Simulation summary

DFT (LDA) gives a sheet of In3GaSe3S (remark: doubtful) an electron affinity of 4.6 eV.
HSEsol gives a sheet of MnFeS2 (space group P-4m2) (N = 4 layers) a DOS near EF (about ±0.2 eV) of 0.334 states/eV per atom, a spin polarization around the Fermi energy of 96.88 % and a largest on-site spin moment of 3.896 Bohr magnetons.
DFT-PBEsol gives P incorporated on the Te sublattice in MnZn3Te4 (space group P-42m) (1-in-16 replacement) (remark: doubtful) a net μ_spin per cell of 0.335 Bohr magnetons and a largest on-site spin moment of 4.135 Bohr magnetons.
DFT-r2SCAN gives a neutral interstitial H atom in BaScIrO6 (space group P312) (27-site supercell) a DOS near EF (about ±0.4 eV) of 0.312 states/eV per atom, a spin polarization around the Fermi energy of 94.30 %, a net μ_spin per cell of 7 Bohr magnetons and a largest on-site spin moment of 1.052 Bohr magnetons.
MACE-MPA-0 (machine-learned potential) gives neutral antisite Zn on the Zr sublattice (next to 3 Sc, 12 Zn and 1 Zr) in ScZr3Zn8 (space group P3m1) (36-atom host supercell, chemical potentials taken from the elemental phases) an E_form of 0.3 eV.
DFT (LDA) gives a sheet of ordered Hf0.75Zr0.25S2 (space group R-3m) (1-layer-thick film) an energy of cleavage of 0.2 J/m^2.
HSE12 predicts that the (001) surface of CoCr2Te4 (space group C2/m) (11.6 Å film) (remark: doubtful: it includes the strain energy of another functional's geometry) has a γ_surf of 0.9 J/m^2.
DFT-PBEsol predicts that a neutral interstitial B atom in Ag6Zn6Sn (space group C2/m) (26-site supercell) has a DOS near EF (about ±0.4 eV) of 0.251 states/eV per atom.
DFT-r2SCAN predicts that NiBiTe (11-20) (space group P3m1) (4.0-Å-thick slab) has a vacuum work function of 4.7 eV.
MACE-MPA-0 (machine-learned potential) gives TaRh5Ga4 (space group P4/mmm) a G_VRH of 65.91 GPa, a VRH Young's modulus of 177.7 GPa, an elastic tensor component C11 of 283.7 GPa, an elastic tensor component C12 of 139.4 GPa, an elastic tensor component C13 of 167.8 GPa and an elastic tensor component C33 of 241.5 GPa.
DFT-PBEsol predicts that RbTl3I4 (space group Cmmm) has a cell length a of 9.891 angstrom, a unit cell dimension b of 13.97 angstrom and a lattice parameter c of 4.936 angstrom.
DFT-PBEsol gives a neutral Nb monovacancy in Nb2Sn (space group I4/mmm) (27-site supercell) a DOS near EF (about ±0.4 eV) of 0.628 states/eV per atom.
rev-vdW-DF2 gives Ce2GeBr2 (space group P-3m1) a spin polarization around the Fermi energy of 75.53 % and a largest on-site spin moment of 0.821 Bohr magnetons.
DFT-PBEsol predicts that Se incorporated on the S sublattice (next to 3 Cu and 1 Ge) in Cu2GeS3 (space group Imm2) (1-in-15 replacement) has a ΔE_sub of 0.4 eV.
DFT-HSE06 predicts that Zr5C4O (space group C2/m) has a DOS near EF (about ±0.4 eV) of 0.247 states/eV per atom.
DFT-HSE06 gives the (001) surface of Rh3Ni2CuAl6 (space group C2/m) (6.2 Å film) a calculated energy gap of 0.0 eV.
DFT-PBEsol gives Y2Sc3 (110) (space group I4/mmm) (9.5-Å-thick slab) a mean nearest-neighbor separation of 3.113 angstrom, a slab thickness between the outermost nuclei of 7.195 angstrom and a minimum atomic pair distance r_min of 3.013 angstrom.
DFT-r2SCAN gives a (111) film of Hf2Co6B (thickness: approx. 9 Å, indexing: ordered cell, substitution: Ir for outermost Co) a DOS near EF (about ±0.2 eV) of 0.611 states/eV per atom, a spin polarization around the Fermi energy of -36.58 % and a largest on-site spin moment of 1.083 Bohr magnetons.
DFT (LDA) gives P incorporated on the N sublattice in Ni3N (space group P6_322) (16.7% P substitution) a DOS near EF (about ±0.4 eV) of 0.657 states/eV per atom.
DFT-HSE06 predicts that MgZn2S2Se (space group Imm2) has an average electron effective mass of 0.20 m_0.
DFT-HSE06 gives a neutral As monovacancy (next to 2 Cd and 2 Zn) in CsCdZn3As3 (space group Pmm2) (32-site supercell) (remark: doubtful) a net μ_spin per cell of 0.500 Bohr magnetons and a largest on-site spin moment of 0.084 Bohr magnetons.
r²SCAN-L predicts that VP4 (001) (space group C2/m) (9.8-Å-thick slab) has a DOS near EF (about ±0.2 eV) of 0.393 states/eV per atom.
DFT-HSE06 gives the (10-11) surface of geikielite (MgTiO3) (space group R-3) (16.7 Å film) a calculated Eg^dir of 5.175 eV. Experiment gives bulk MgTiO3 (R-3) a band gap of 3.7 eV (298 K).
DFT-HSE06 gives YIrGe (010) (space group Pnma) (4.3-Å-thick slab) a vacuum work function of 3.1 eV.